r2SCAN on HSE06 geometries predicts that a H_i-H_i pair in magnesium oxide (MgO) (charge -1, spin 1/2, about D2h symmetry, nucleus: Mg with 2 H at 1.76 Å and 4 O at 2.03 to 2.14 Å, 1.76 Å from the atom with the most spin, mean of 2 alike) (remark: this charge is never the stable one; the isotropic part lacks core polarization) has a ²⁵Mg isotropic hyperfine coupling constant of 6.72 MHz and an anisotropic ²⁵Mg hyperfine coupling constant b (A∥ = a + 2b) of -0.56 MHz. r2SCAN on HSE06 geometries gives a Mg_Si-N_O pair in low quartz (silica) (charge 0, spin 1/2, about C1 symmetry, nucleus: Mg with 3 O at 1.84 to 2.30 Å and 1 N at 2.10 Å, part of the defect, 2.1 Å from the atom with the most spin) (remark: the isotropic part lacks core polarization) a ²⁵Mg isotropic hyperfine coupling constant of 2.89 MHz and an anisotropic ²⁵Mg hyperfine coupling constant b (A∥ = a + 2b) of -0.31 MHz. PBEsol on HSE06 geometries predicts that a Mg_Al-H_i pair in corundum (aluminum oxide) (charge -1, spin 1/2, about C3 symmetry, nucleus: Mg with 1 H at 1.90 Å and 6 O at 1.99 to 2.07 Å, part of the defect, 1.9 Å from the atom with the most spin) (remark: this charge is never the stable one; the isotropic part lacks core polarization) has a ²⁵Mg isotropic hyperfine coupling constant of 0.67 MHz and an anisotropic ²⁵Mg hyperfine coupling constant b (A∥ = a + 2b) of -0.95 MHz.